Formula  Symmetry  Case  Theory  Remark  Result  experiment
HfLaNi  P4/nmm, No. 129  -  GGA-PBEsol  -  formation enthalpy -0.3 eV/atom  -
O6Ru2Sr  P-31m, No. 162  biaxial ε∥ = +1.6%, (10-10) plane  optB88-vdW  -  lowest q = 0 optical phonon frequency ν_opt (minus sign if imaginary) 96.53 cm-1  -
Br2Cl4Tl2Zr  C2/m, No. 12  -  r²SCAN  -  mh* (harmonic average over directions) 1.560 m₀  -
alpha-stannous sulfide  Pnma, No. 62  biaxial ε∥ = +1.2%, (010) plane  GGA-PBEsol  doubtful: it relaxed to a cell whose proportions differ from the given one's by over 8%  calculated direct band gap 0.721 eV  unstrained SnS (orthorhombic, Pnma): smallest direct gap 1.3 eV (bulk)
Al5Nb  Amm2, No. 38  -  HSE03  -  density of states N(E) averaged over approximately EF ± 0.2 eV 0.336 states/eV per atom  -
HfS4Se2V2  P-3m1, No. 164  -  vdW-DF  -  formation enthalpy -1.3 eV/atom  -
Co4NbNi  F-43m, No. 216  -  TM  -  magnetic moment 0.8 μB per atom  -
Ag2SrZn  R3m, No. 160  -  vdW-DF-cx  -  cell volume per atom 24 Å³ per atom  -
CCuS2V2  P3m1, No. 156  -  HSE  -  calculated VBM–CBM gap 0.0 eV  -
Co3MoRu3Ta  P4mm, No. 99  -  r²SCAN  -  basal-plane resistivity due to electron-phonon scattering at room temperature 13.62 uOhm cm; phonon contribution to the c-axis resistivity at room temperature 23.19 uOhm cm; electron-phonon mass enhancement parameter λ 0.312; average distance an electron travels between collisions at room temperature 7.383 nm  -
Ge3PbC4  Pm  -  r²SCAN  doubtful: the cell is unstable against strain in DFT  bulk modulus K 69 GPa  -
Al4FePd3  P4/mmm, No. 123  -  SevenNet-0 (machine-learned potential)  -  bulk modulus K 148 GPa  -